NaIn₂I₃ in Immm, (010) biaxial strain, ε_∥ = -4.5%, ε_⊥ = 0
functional: r²SCAN
strain energy: 26.15 meV per atom
mean in-plane normal stress in the tension-positive convention: -2.702 GPa

W₃Hg in Pm3̄n
functional: SevenNet-0 (machine-learned potential)
remark: without LO-TO splitting
highest-frequency Γ mode without LO–TO splitting: 243 1/cm

VMoN in P31m, fixed TiMoN cell
functional: OFR2
electronic density of states near the Fermi level (within about 0.2 eV): 0.838 states/eV per atom

PtO₂F₂ in P1̄
functional: HSE
calculated band gap: 2.50 eV

Y₂TaNbSi₂ in P4̄m2
functional: HSE
electronic density of states near the Fermi level (within about 0.2 eV): 0.859 states/eV per atom

W₄Rh in I4/m, fixed W₄Ag cell
functional: PBEsol+DMFT
maximum PM-phase persistent d-shell moment: 0.141 Bohr magnetons
largest instantaneous d-shell magnetic moment: 1.296 Bohr magnetons
mass enhancement factor: 1.056

SrZnP in C2/m
functional: r2SCAN0
volume per atom: 23.7 Å^3/atom

HfScAu8Zn2 in P-1, at 4.5 GPa
functional: GGA-PBEsol
lowest optical phonon frequency at Γ (imaginary shown as negative): 44.24 1/cm

MnIr₃ in Pm3̄m
functional: GGA-PBEsol
lowest optical phonon frequency at Γ (imaginary shown as negative): 120.7 1/cm

NaAg₂YCl₆ in R3̄
functional: GGA-PBEsol
static k value: 9.0

Sc4Ir2Pt in R-3m
functional: r²SCAN
ΔE_f: -1.10 eV per atom

CaAlF₆ in Fm3̄m, +0.75% uniaxial strain parallel to [111]
functional: GGA-PBEsol
volume per atom: 16.4 Å^3/atom

GeH in R-3m
functional: rev-vdW-DF2
calculated band gap: 0.66 eV

Hg3In3As2PSe3 in Cm
functional: PET-OMat-S (machine-learned potential)
ΔE_f: -0.23 eV per atom

Ag2SrGeCl6 in R3
functional: HSE
calculated band gap: 4.43 eV

MgSc₂Ti in P4/mmm
functional: HSE
remark: without LO-TO splitting
highest-frequency Γ mode without LO–TO splitting: 265 1/cm